Simulation summary

In2Ga2BAs5 in I-4m2 (+4.5% uniaxial strain along [110]) was studied in GAM, where its lowest zone-center optical phonon frequency (negative if imaginary) equals 44.61 cm⁻¹.

Sr3BeN2O in P4/mmm was studied in GGA-PBEsol, where its calculated minimum direct energy gap equals 1.089 eV.

Within GGA-PBEsol, Cs6OSe2 in P-3m1 (lattice fixed to that of Cs6OPo2) (remark: without LO-TO splitting) is found to have a top zone-centre optical mode of 211 cm⁻¹.

MgYPdAu in F-43m was studied in GGA-PBEsol, where its lowest zone-center optical phonon frequency (negative if imaginary) equals 66.31 cm⁻¹, its EPC constant λ equals 0.684 and its electronic mean free path ℓ at 300 K equals 4.818 nm.

Within DFT-LDA, CdZn3Te2S2 in Amm2 is found to have an electron effective mass m* of 0.08 m₀.

Within GGA-PBEsol, Ba2Y2O5 in C2/m (-1.5% uniaxial strain along [100]) (remark: without LO-TO splitting) is found to have a top zone-centre optical mode of 509 cm⁻¹.

Within SevenNet-0 (machine-learned potential), YScCu2Ga2 in P-3m1 (at a pressure of 9 GPa) is found to have a lowest zone-center optical phonon frequency (negative if imaginary) of 91.32 cm⁻¹.

Within GGA-PBEsol, Zr2PdSi2 in P4/mbm (remark: without LO-TO splitting) is found to have a top zone-centre optical mode of 441 cm⁻¹.

MgRh5 in P-62m (+1% isotropic strain within the (0001) plane) was studied in HSE06 hybrid DFT, where its calculated VBM–CBM gap equals 0.00 eV.

Eu2Pd3 in Immm was studied in HISS, where its net magnetic moment μ equals 2.85 Bohr magnetons per atom.

Within MACE-MPA-0 (machine-learned potential), ZrTiPbO2 in Cmcm is found to have an incompressibility of 88 GPa.

GaAlAsSb in Pmm2 was studied in r2SCAN meta-GGA, where its V/N equals 26.0 A^3/atom.